Computed values

| Formula | Symmetry | Case | Functional | Remark | Result |
|---|---|---|---|---|---|
| AgAl₄CuIr₂ | C222, orthorhombic | - | r²SCAN | - | lowest zone-center optical phonon frequency (negative if imaginary) 88.99 cm⁻¹ |
| NiPd₅ | P6̄2m, hexagonal | - | r²SCAN | - | lowest zone-center optical phonon frequency (negative if imaginary) -233.4 cm⁻¹ |
| Pt2AgAu5 | I4/mmm | - | EAM (force field) | - | lowest zone-center optical phonon frequency (negative if imaginary) 48.75 cm⁻¹ |
| MoN₂Ta | P6̄, hexagonal | - | PBEsol | - | lowest zone-center optical phonon frequency (negative if imaginary) 139.7 cm⁻¹; phonon-limited basal-plane resistivity at 300 K 101.4 uOhm cm; c-axis electron-phonon resistivity at 300 K 36.47 uOhm cm; λe-ph 0.744; electronic mean free path at T = 300 K 2.400 nm |
| Al₂AsIn₂P₃ | P4̄m2, tetragonal | +3% uniaxial strain along [110], other dimensions held | PBEsol | - | lowest zone-center optical phonon frequency (negative if imaginary) 51.60 cm⁻¹ |
| NaCu3Se2 | P-3m1 | - | LDA | doubtful: it relaxed to a cell whose proportions differ from the given one's by over 8% | lowest zone-center optical phonon frequency (negative if imaginary) -34.39 cm⁻¹ |
| NNb₂Ti | P4/nmm, tetragonal | - | PBEsol | - | lowest zone-center optical phonon frequency (negative if imaginary) 82.59 cm⁻¹ |
| Au₂HgS₂Se₂Si | C2, monoclinic | - | PBEsol | - | lowest zone-center optical phonon frequency (negative if imaginary) 34.35 cm⁻¹; average high-frequency dielectric constant 9.975; n∞ (orientational average) 3.158 |